Compound	System	Functional	Remark	Result
a-In-Ga-O (cation ratio In:Ga = 1:5)	O atom (bonded to 3 Ga; 2.60 Å from the defect) at interstitial H (charge +1; as a hydroxyl; nearest metals Ga at 2.3 Å, In at 2.6 Å, Ga at 2.7 Å, In at 2.9 Å and In at 2.9 Å)	HSE06 on r2SCAN geometries	such values missed their lab check; a learned potential made the glass	electric quadrupole coupling constant C_Q of the O-17 nucleus 5.76 MHz
a-In-Zn-O (cation ratio In:Zn = 5:1)	O atom (bonded to 4 In; 3.95 Å from the defect) at an O vacancy holding one H (charge +1; as H on metal; the missing O was bonded to 3 In; nearest metals In at 1.9 Å, In at 2.0 Å, In at 2.1 Å, In at 3.6 Å and In at 3.7 Å)	LAK on r2SCAN geometries	such values missed their lab check; a learned potential made the glass; the sign means little, as η is near 1	electric quadrupole coupling constant C_Q of the O-17 nucleus -1.86 MHz
amorphous mixed oxide of indium, gallium and zinc in the atomic proportions 2:1:3	O atom (bonded to 1 In and 3 Zn at 1.85 to 2.25 Å), defect-free, melt-quenched sample 5	r²SCAN	such values missed their lab check; a learned potential made the glass	electric quadrupole coupling constant C_Q of the O-17 nucleus 3.46 MHz; asymmetry parameter η of the electric field gradient tensor 0.48
a-Ga-Zn-O (cation ratio Ga:Zn = 1:1)	O atom (neighbours Ga at 1.83 Å (which has 4 O), Zn at 1.92 Å (4 O), Zn at 2.00 Å (3 O); 3.23 Å from the defect) at an O vacancy (charge 0; the missing O was bonded to 4 Zn; nearest metals Zn at 1.8 Å, Zn at 1.8 Å, Zn at 1.9 Å, Zn at 3.0 Å and Ga at 3.3 Å)	r²SCAN	such values missed their lab check; a learned potential made the glass	electric quadrupole coupling constant C_Q of the O-17 nucleus 5.32 MHz; asymmetry parameter η of the electric field gradient tensor 0.42
amorphous In-Zn oxide (In:Zn = 1:5)	O atom (bonded to 1 In and 3 Zn; 3.32 Å from the defect) at an O vacancy holding two H (charge 0; as two H on metals; the missing O was bonded to 2 In and 2 Zn; nearest metals Zn at 2.1 Å, Zn at 2.1 Å, In at 2.2 Å, In at 2.8 Å and Zn at 3.2 Å)	LAK on r2SCAN geometries	such values missed their lab check; a learned potential made the glass	electric quadrupole coupling constant C_Q of the O-17 nucleus 1.50 MHz
amorphous mixed oxide of indium, gallium and zinc in the atomic proportions 3:1:2	O atom (bonded to 3 In and 1 Zn; to 2 In and 1 Zn without the defect; 2.50 Å from the defect) at interstitial H (charge -1; as H on metal; nearest metals In at 1.9 Å, In at 2.0 Å, Zn at 2.3 Å, Zn at 2.8 Å and In at 3.2 Å)	HSE06 on r2SCAN geometries	such values missed their lab check; a learned potential made the glass; usually not the lowest form at this charge	electric quadrupole coupling constant C_Q of the O-17 nucleus 3.38 MHz
amorphous mixed oxide of indium, gallium and zinc in the atomic proportions 2:1:2	O atom (bonded to 4 In; 3.98 Å from the defect) at interstitial H (charge -1; as a hydroxyl; nearest metals In at 2.6 Å, In at 2.7 Å, Ga at 2.7 Å, In at 2.8 Å and In at 3.0 Å)	HSE06 on r2SCAN geometries	such values missed their lab check; a learned potential made the glass; it may ionize in a larger cell; metals trap two of the electrons, and in HSE06 such forms are almost never as stable as charge +1; includes a lasting rearrangement of the glass	electric quadrupole coupling constant C_Q of the O-17 nucleus -2.61 MHz
a-Ga-Zn-O (cation ratio Ga:Zn = 5:1)	O atom (neighbours Ga at 1.82 Å (which has 4 O), Ga at 1.84 Å (5 O), Ga at 2.31 Å (5 O); 3.41 Å from the defect) at an O vacancy holding one H (charge +1; as H on metal; the missing O was bonded to 3 Ga; nearest metals Ga at 1.6 Å, Ga at 1.9 Å, Ga at 2.3 Å, Ga at 3.2 Å and Ga at 3.6 Å)	LAK on r2SCAN geometries	such values missed their lab check; a learned potential made the glass; includes a lasting rearrangement of the glass	electric quadrupole coupling constant C_Q of the O-17 nucleus 5.26 MHz; asymmetry parameter η of the electric field gradient tensor 0.42